compound & symmetry & theory & formation enthalpy [eV per atom] \\
\hline
CuCo$_2$Fe$_3$P$_6$O$_{24}$ & P1, No. 1 & r²SCAN+U & -1.96 \\
RbCu3S2 & C2/m & r²SCAN & -0.57 \\
YRhSn3 & I4mm & r²SCAN & -0.48 \\
ThY$_3$Na$_3$Te$_8$ & R-3m, No. 166 & r²SCAN+rVV10 & -1.53 \\
Zn$_3$Au$_2$Hf & P6/mmm, No. 191 & r²SCAN & -0.26 \\
ULa$_3$K$_4$S$_8$ & R-3m, No. 166 & r²SCAN+rVV10 & -2.09 \\
SrGe$_7$P$_{12}$ & R-3, No. 148 & r²SCAN & -0.18 \\
Pt$_7$YCa$_2$P$_3$ & I-4m2, No. 119 & r²SCAN & -1.14 \\